First-principles data

C2H2Cl2N2PbS2 [P2_12_12_1, orthorhombic] was studied in r²SCAN+rVV10, where its nearest neighbours (N–H) equals 1.02 Å, its nearest neighbours (C–H) equals 1.08 Å, its nearest neighbours (C–N) equals 1.29 Å, its nearest neighbours (C–S) equals 1.68 Å, its nearest neighbours (H–Cl) equals 2.42 Å and its nearest neighbours (Pb–Cl) equals 2.86 Å.